First-principles data

- PtPdAuGa [P4mm]: HSE06 hybrid DFT formation energy -0.54 eV per atom
- Zr3GaC [Pm-3m]: HSE06 hybrid DFT formation energy -0.66 eV per atom
- SrYAgSe3 [Cmcm, No. 63]: DFT-LDA (remark: doubtful: it includes the strain energy of another functional's geometry) formation energy -1.61 eV per atom
- ReMo3SSe7 [Pm, No. 6]: rev-vdW-DF2 formation energy -0.59 eV per atom
- Mg2Pb2Zn3S7 [Cm, No. 8]: MACE-MPA-0 (machine-learned potential) formation energy -0.81 eV per atom
- Pt7Ir [Fm-3m]: DFT (PBEsol) formation energy 0.04 eV per atom
- Ge6Se5Te [C2/m, No. 12]: AM05 (remark: doubtful: it includes the strain energy of another functional's geometry) formation energy -0.19 eV per atom
- Mn6RuPd [Pm-3, No. 200]: OFR2 (remark: not the ground state; doubtful: it includes the strain energy of another functional's geometry) formation energy 0.33 eV per atom
- BAlPSb [P-4m2, No. 115]: DFT (PBEsol) formation energy 0.09 eV per atom
- 1T-NbSe2: r²SCAN+rVV10 formation energy -0.94 eV per atom
- TaMoN2 [Pmm2, No. 25], Pmm2 ordering, 17% unlike pairs: DFT (PBEsol) formation energy -0.91 eV per atom
- Li2ZnSiS2Te2 [C2, No. 5]: WC formation energy -0.72 eV per atom